Computed values

r²SCAN predicts that cubic WCr2Al [#225] has a magnitude of the W spin magnetic moment with spin-orbit coupling of 0.70 Bohr magnetons, a magnitude of the Cr spin magnetic moment with spin-orbit coupling of 1.87 Bohr magnetons and a total spin moment M_spin with spin–orbit coupling (SOC) of 3.01 μB per formula unit.
r2SCAN+rVV10 predicts that Fr2PuO2Cl4 [C2/m] has a magnitude of the Pu spin magnetic moment with spin-orbit coupling of 1.51 Bohr magnetons and a total spin moment M_spin with spin–orbit coupling (SOC) of 1.88 μB per formula unit.
r2SCAN+U gives CsNp(AsO4)2 [P-3] a magnitude of the Np spin magnetic moment with spin-orbit coupling of 1.74 Bohr magnetons and a total spin moment M_spin with spin–orbit coupling (SOC) of 1.90 μB per formula unit.
r²SCAN gives orthorhombic YbNi4Ga [#65] a magnitude of the Yb spin magnetic moment with spin-orbit coupling of 0.31 Bohr magnetons.
r²SCAN predicts that tetragonal UPt2Si2 [#129] has a magnitude of the U spin magnetic moment with spin-orbit coupling of 2.25 Bohr magnetons.
r2SCAN+U predicts that tetragonal Tl2Ba4Cu2HgO10 [#139] has a magnitude of the Cu spin magnetic moment with spin-orbit coupling of 0.56 Bohr magnetons.
r²SCAN gives orthorhombic HfVGa [#74] a magnitude of the V spin magnetic moment with spin-orbit coupling of 1.58 Bohr magnetons and a total spin moment M_spin with spin–orbit coupling (SOC) of 0.22 μB per formula unit.
r²SCAN gives tetragonal FeIr2Pt [#119] a magnitude of the Fe spin magnetic moment with spin-orbit coupling of 3.32 Bohr magnetons, a magnitude of the Ir spin magnetic moment with spin-orbit coupling of 0.17 Bohr magnetons, a magnitude of the Pt spin magnetic moment with spin-orbit coupling of 0.17 Bohr magnetons and a total spin moment M_spin with spin–orbit coupling (SOC) of 3.71 μB per formula unit.
r²SCAN gives rhombohedral Na3LiU3S8 [#166] a magnitude of the U spin magnetic moment with spin-orbit coupling of 1.78 Bohr magnetons and a total spin moment M_spin with spin–orbit coupling (SOC) of 5.67 μB per formula unit.
r²SCAN predicts that monoclinic MnPd3Pt4 [#12] has a magnitude of the Mn spin magnetic moment with spin-orbit coupling of 4.11 Bohr magnetons.
r2SCAN+U gives triclinic Li4Fe2WTeO12 [#1] a magnitude of the Fe spin magnetic moment with spin-orbit coupling of 3.36 Bohr magnetons.
r2SCAN+U+rVV10 gives Rb3Mn2I2Cl5 [I4/mmm] a magnitude of the Mn spin magnetic moment with spin-orbit coupling of 4.47 Bohr magnetons.
r2SCAN+rVV10 predicts that orthorhombic CuCrSnTe4 [#74] has a magnitude of the Cr spin magnetic moment with spin-orbit coupling of 3.13 Bohr magnetons.
r2SCAN+rVV10 gives rhombohedral FrGdPo2 [#166] a magnitude of the Gd spin magnetic moment with spin-orbit coupling of 7.02 Bohr magnetons.
r2SCAN+rVV10 predicts that orthorhombic CsCoPuSe3 [#63] has a magnitude of the Co spin magnetic moment with spin-orbit coupling of 2.25 Bohr magnetons and a magnitude of the Pu spin magnetic moment with spin-orbit coupling of 4.37 Bohr magnetons.
r2SCAN+U gives rhombohedral Li2MnSnCl6 [#146] a magnitude of the Mn spin magnetic moment with spin-orbit coupling of 4.51 Bohr magnetons.
r2SCAN+U gives monoclinic Sr2FePtO6 [#12] a magnitude of the Fe spin magnetic moment with spin-orbit coupling of 3.90 Bohr magnetons, a magnitude of the Pt spin magnetic moment with spin-orbit coupling of 0.03 Bohr magnetons, a magnitude of the O spin magnetic moment with spin-orbit coupling of 0.07 Bohr magnetons and a total spin moment M_spin with spin–orbit coupling (SOC) of 0.09 μB per formula unit.
r²SCAN predicts that Co5Pt [P-62m] has a magnitude of the Co spin magnetic moment with spin-orbit coupling of 1.95 Bohr magnetons, a magnitude of the Pt spin magnetic moment with spin-orbit coupling of 0.38 Bohr magnetons and a total spin moment M_spin with spin–orbit coupling (SOC) of 9.40 μB per formula unit.
r²SCAN gives Sr2GdBiO6 [P21/c] a magnitude of the Gd spin magnetic moment with spin-orbit coupling of 6.81 Bohr magnetons.
r²SCAN predicts that monoclinic TlBi2PuO8 [#12] has a magnitude of the Pu spin magnetic moment with spin-orbit coupling of 1.01 Bohr magnetons.
r2SCAN+rVV10 gives monoclinic Co2VTe3 [#11] a magnitude of the V spin magnetic moment with spin-orbit coupling of 1.32 Bohr magnetons.
r2SCAN+U predicts that rhombohedral Li2TlCeBr6 [#146] has a magnitude of the Ce spin magnetic moment with spin-orbit coupling of 1.00 Bohr magnetons and a total spin moment M_spin with spin–orbit coupling (SOC) of 0.99 μB per formula unit.
r2SCAN+U+rVV10 predicts that rhombohedral MgMn3I8 [#166] has a magnitude of the Mn spin magnetic moment with spin-orbit coupling of 4.63 Bohr magnetons.
r2SCAN+U+rVV10 gives Mg3CrI8 [C2/m] a magnitude of the Cr spin magnetic moment with spin-orbit coupling of 3.74 Bohr magnetons and a total spin moment M_spin with spin–orbit coupling (SOC) of 4.01 μB per formula unit.
r²SCAN gives cubic V2WCr [#225] a magnitude of the V spin magnetic moment with spin-orbit coupling of 0.63 Bohr magnetons and a magnitude of the Cr spin magnetic moment with spin-orbit coupling of 1.66 Bohr magnetons.
r2SCAN+U predicts that Eu2CrSnO6 [Fm-3m] has a magnitude of the Eu spin magnetic moment with spin-orbit coupling of 6.48 Bohr magnetons, a magnitude of the Cr spin magnetic moment with spin-orbit coupling of 2.33 Bohr magnetons and a total spin moment M_spin with spin–orbit coupling (SOC) of 15.96 μB per formula unit.
r²SCAN predicts that rhombohedral LiPaNS [#166] has a magnitude of the Pa spin magnetic moment with spin-orbit coupling of 0.41 Bohr magnetons.
r²SCAN gives UReB4 [Pbam] a magnitude of the U spin magnetic moment with spin-orbit coupling of 1.05 Bohr magnetons.
r²SCAN gives Pu2AsO2 [P-3m1] a magnitude of the Pu spin magnetic moment with spin-orbit coupling of 3.90 Bohr magnetons.
r²SCAN gives Ti5MnIr6 [P2/m] a magnitude of the Mn spin magnetic moment with spin-orbit coupling of 3.88 Bohr magnetons.
r2SCAN+U gives rhombohedral PuCm6O12 [#148] a magnitude of the Pu spin magnetic moment with spin-orbit coupling of 2.78 Bohr magnetons, an abs(m_s) on Cm (SOC) of 6.03 Bohr magnetons and a total spin moment M_spin with spin–orbit coupling (SOC) of 42.81 μB per formula unit.
r²SCAN predicts that tetragonal MnNi9Sb2 [#123] has a magnitude of the Mn spin magnetic moment with spin-orbit coupling of 3.67 Bohr magnetons and a total spin moment M_spin with spin–orbit coupling (SOC) of 6.28 μB per formula unit.